[transition-state theory on ωB97M-V//r2SCAN+rVV10] hydroxylated monoclinic ZrO2(-111), with 4.5 bridging OH per nm², reaction O-H* + MoO2Cl2 → O-MoO2Cl* + HCl at a full inhibitor layer of trimethoxy(propyl)silane (bound by Si(nPr)(OMe)3 + H* → SiC5H13O2* + CH4O; 2.3 per nm²), less one molecule per cell,, 1.33 nm² cell, gas at 10 Pa (remark: not checked against measurements; an unconfirmed saddle; with estimated vibrations): common logarithm of the net per-site reaction rate in s⁻¹ at 250 °C, competition from other reactions ignored = 4.2, common logarithm of the net per-site reaction rate in s⁻¹ at 400 °C, competition from other reactions ignored = 4.2, common logarithm of the net per-site reaction rate in s⁻¹ at 550 °C, competition from other reactions ignored = 4.1
[transition-state theory on r2SCAN+rVV10] amorphous SiO2 with 4.1 OH/nm², reaction O-H* + Mo(cht)(CO)3 → O-Mo(CO)3(cht·H)* (Mo(cht)(CO)3 = tricarbonyl(cycloheptatriene)molybdenum) at a full inhibitor layer of butylphosphonic acid (bound by BuPO3H2 + OH* → PC4H10O3* + H2O; 3.4 per nm²), less one molecule per cell,, supercell area 1.45 nm², p_gas = 10 Pa (remark: not checked against measurements; one patch of a glass that a learned potential made; the product can fall back, so it assumes a further step that takes 1 s; the slab has a lower form; with estimated vibrations): common logarithm of the net per-site reaction rate in s⁻¹ at 150 °C, competition from other reactions ignored = -21.1, common logarithm of the net per-site reaction rate in s⁻¹ at 250 °C, competition from other reactions ignored = -19.8, common logarithm of the net per-site reaction rate in s⁻¹ at 350 °C, competition from other reactions ignored = -18.9
[transition-state theory on r2SCAN+rVV10] bare ruthenium(0001), reaction Ru(tmm)(CO)3 → Ru(tmm)(CO)2* + CO* (Ru(tmm)(CO)3 = tricarbonyl(trimethylenemethane)ruthenium) at a full inhibitor layer of methanethiol (bound by MeSH → CH3S* + ½ H2; 6.3 per nm²), less one molecule per cell,, supercell area 1.57 nm², p_gas = 10 Pa (remark: not checked against measurements; a spectator ligand has slipped on or left its metal; from a constrained structure, not a true saddle; the inhibitors move aside, over an unknown barrier; the top may be a constrained point on the way into the layer; with estimated vibrations): common logarithm of the net per-site reaction rate in s⁻¹ at 150 °C, competition from other reactions ignored = -9.0, common logarithm of the net per-site reaction rate in s⁻¹ at 250 °C, competition from other reactions ignored = -7.6, common logarithm of the net per-site reaction rate in s⁻¹ at 350 °C, competition from other reactions ignored = -6.6
[transition-state theory on optB88-vdW//r2SCAN+rVV10] a-Si3N4 slab terminated by NH2 (4.3 nm⁻²) and NH (4.3 nm⁻²), reaction [C11H19O2]* + Ru(tmm)(CO)3 → [C11H19O2]Ru(tmm)(CO)2* + CO (Ru(tmm)(CO)3 = tricarbonyl(trimethylenemethane)ruthenium) at a full inhibitor layer of 2,2,6,6-tetramethyl-3,5-heptanedione (enol) (bound by Hthd + NH2* → C11H19O2* + NH3; 1.7 per nm²), less one molecule per cell,, supercell area 1.16 nm², p_gas = 10 Pa (remark: not checked against measurements; an unconfirmed saddle; its edge-sharing tetrahedra may be unusually reactive; one patch of a glass that a learned potential made; the reference layer relaxed to a lower form; the slab has a lower form; with estimated vibrations): common logarithm of the net per-site reaction rate in s⁻¹ at 150 °C, competition from other reactions ignored = -15.2, common logarithm of the net per-site reaction rate in s⁻¹ at 250 °C, competition from other reactions ignored = -12.3, common logarithm of the net per-site reaction rate in s⁻¹ at 350 °C, competition from other reactions ignored = -10.4
[transition-state theory on rev-vdW-DF2//r2SCAN+rVV10] Cu2O(100) model of the Cu native oxide, with 5.6 bridging OH sites per nm², reaction [C6H6N]* + HfCl4 → Cl* + [C6H6N]HfCl3 at a full inhibitor layer of aniline (bound by aniline + OH* → C6H6N* + H2O; 4.2 per nm²), supercell area 1.43 nm², p_gas = 10 Pa (remark: not checked against measurements; from a constrained structure, not a true saddle; in the adsorbed product the ligand only bridges to the surface; with estimated vibrations): common logarithm of the net per-site reaction rate in s⁻¹ at 150 °C, competition from other reactions ignored = -16.3, common logarithm of the net per-site reaction rate in s⁻¹ at 250 °C, competition from other reactions ignored = -13.2, common logarithm of the net per-site reaction rate in s⁻¹ at 350 °C, competition from other reactions ignored = -11.1
[transition-state theory on HSE06-D3(BJ)//r2SCAN+rVV10] amorphous Ta2O5 with 4.7 OH per nm², carrying the product of Mo(CO)6 → Mo(CO)5* + CO, reaction Mo(CO)5* + H2 → Mo(CO)4(H2)* + CO, 1.27 nm² cell, gas at 10 Pa (remark: not checked against measurements; one patch of a glass that a learned potential made; the adsorbed and transition states count from slightly different forms of the surface; the ligand could probably leave far faster unaided; the reference surface relaxed to a lower form; the saddle may be that of another motion; the slab has a lower form): common logarithm of the net per-site reaction rate in s⁻¹ at 150 °C, competition from other reactions ignored = -5.2, common logarithm of the net per-site reaction rate in s⁻¹ at 250 °C, competition from other reactions ignored = -3.1, common logarithm of the net per-site reaction rate in s⁻¹ at 350 °C, competition from other reactions ignored = -1.6, common logarithm of the net per-site reaction rate in s⁻¹ at 450 °C, competition from other reactions ignored = -0.6
[transition-state theory on r2SCAN+rVV10] bare tungsten(110), reaction [C2H5S]* + Hf(NMe2)4 → NMe2* + [C2H5S]Hf(NMe2)3 (Hf(NMe2)4 = tetrakis(dimethylamido)hafnium) at a full inhibitor layer of ethanethiol (bound by EtSH → C2H5S* + ½ H2; 6.1 per nm²), supercell area 1.48 nm², p_gas = 10 Pa (remark: not checked against measurements; from a constrained structure, not a true saddle; the final products' energy is unknown; with estimated vibrations): common logarithm of the net per-site reaction rate in s⁻¹ at 150 °C, competition from other reactions ignored = -56.9, common logarithm of the net per-site reaction rate in s⁻¹ at 250 °C, competition from other reactions ignored = -47.4, common logarithm of the net per-site reaction rate in s⁻¹ at 350 °C, competition from other reactions ignored = -40.8
[transition-state theory on optB88-vdW//r2SCAN+rVV10] bare copper(111), reaction CoCp2 → C10H9Co* + H* (by C-H scission; CoCp2 = bis(cyclopentadienyl)cobalt) at a full inhibitor layer of acetylacetone (enol) (bound by Hacac → C5H7O2* + ½ H2; 2.7 per nm²), supercell area 1.48 nm², p_gas = 10 Pa (remark: not checked against measurements; assumes that the H is carried off; the inhibitors move aside, over an unknown barrier; with estimated vibrations): common logarithm of the net per-site reaction rate in s⁻¹ at 150 °C, competition from other reactions ignored = -11.5, common logarithm of the net per-site reaction rate in s⁻¹ at 250 °C, competition from other reactions ignored = -9.6, common logarithm of the net per-site reaction rate in s⁻¹ at 350 °C, competition from other reactions ignored = -8.2